Formula, Space group, Case, Functional, Result
LaPt2Zn2, I4/mmm, "Ga substituting for Zn, 25% Ga", HSEsol+SOC, DOS within ~0.4 eV of EF 0.408 states/eV per atom
HfRuGa₅, No. 123, "neutral C interstitial, 28-atom supercell", PBEsol, DOS within ~0.4 eV of EF 0.359 states/eV per atom
W₂ReMo₂S₆Se₄, No. 8, -, rev-vdW-DF2, DOS within ~0.4 eV of EF 0.367 states/eV per atom; energy relative to the composition-weighted average of W₂Mo₃S₆Se₄ and W₂Re₃S₆Se₄ in their Cm forms 20.50 meV/atom
NiAl6, R-3, "neutral Al vacancy, 63-atom cell", r2SCAN, DOS within ~0.4 eV of EF 0.367 states/eV per atom
TaNb₃Pt₅, No. 44, -, r2SCAN, DOS within ~0.4 eV of EF 0.869 states/eV per atom; energy relative to the composition-weighted average of Ta₄Pt₅ and Nb₄Pt₅ in their I4/mmm forms -2.472 meV/atom
MoPd6Zn, P4/mmm, "neutral Zn-on-Pd antisite (next to 4 Mo and 8 Pd), 32-atom cell", r2SCAN+SOC, DOS within ~0.4 eV of EF 0.562 states/eV per atom
Sc2Rh4ZnSn, R-3m, "Al substituting for Zn, 1 in 4", r2SCAN, DOS within ~0.4 eV of EF 0.399 states/eV per atom
LaSmRh₄Si₄, No. 65, -, LDA (VWN), DOS within ~0.4 eV of EF 1.276 states/eV per atom; spin polarization near the Fermi level 64.33 %
MgTi₄SnC₂, No. 187, "Sb replacing Sn, 1 of 4 replaced", PBEsol, DOS within ~0.4 eV of EF 0.605 states/eV per atom
AlB2-type magnesium diboride, -, "C replacing B, 1 of 48 replaced", r2SCAN, DOS within ~0.4 eV of EF 0.206 states/eV per atom
Pd20Te7, R-3, -, vdW-DF2, DOS within ~0.4 eV of EF 0.434 states/eV per atom
ZrCo₃B₂, No. 166, "Nb replacing Zr (site 1 of 2), 1 of 6 replaced", PBEsol, DOS within ~0.4 eV of EF 0.570 states/eV per atom
CaLa₂SbN, No. 123, "neutral vacancy on the Ca sublattice, 30-atom supercell", r2SCAN, DOS within ~0.4 eV of EF 0.572 states/eV per atom
1T-niobium(IV) sulfide, -, "Li replacing Nb, 1 of 9 replaced", optB88-vdW, DOS within ~0.4 eV of EF 0.407 states/eV per atom
Y₂GaTe, No. 15, "Si replacing Ga, 1 of 10 replaced", SOGGA, DOS within ~0.4 eV of EF 0.592 states/eV per atom
Ni₂AuGa, No. 123, "neutral Au-on-Ni antisite, 32-atom supercell", optB88-vdW, DOS within ~0.4 eV of EF 0.383 states/eV per atom
YHfGe, No. 129, "Zr replacing Hf, 1 of 8 replaced", AM05, DOS within ~0.4 eV of EF 0.811 states/eV per atom
TaW4MoN6, P3m1, "neutral W vacancy (site 3 of 4), 48-atom cell", r2SCAN+D3(BJ), DOS within ~0.4 eV of EF 0.562 states/eV per atom
Ti₂CrRh₂CoAl₂, No. 115, "Ru replacing Rh (site 1 of 2), 1 of 8 replaced", r2SCAN, DOS within ~0.4 eV of EF 0.531 states/eV per atom; net magnetic moment of the simulation cell (spin only) 15.35 μB; max. atomic spin moment ms 2.671 μB
HfRuCoAl, No. 44, -, LDA, DOS within ~0.4 eV of EF 0.271 states/eV per atom
fcc zirconium, -, "neutral B interstitial, 27-atom supercell", PBEsol, DOS within ~0.4 eV of EF 1.291 states/eV per atom
L12 Fe₃Ga, No. 221, "Pb replacing Fe, 1 of 24 replaced", BEEF-vdW, DOS within ~0.4 eV of EF 0.593 states/eV per atom; spin polarization near the Fermi level -47.45 %; net magnetic moment of the simulation cell (spin only) 51.19 μB; max. atomic spin moment ms 2.362 μB
Sc2Co3Si, P63/mmc, -, r2SCAN+rVV10, DOS within ~0.4 eV of EF 0.921 states/eV per atom
CeNiB4, I4/mmm, "neutral Ce vacancy (20-fold site), 24-atom cell", PBEsol, DOS within ~0.4 eV of EF 0.740 states/eV per atom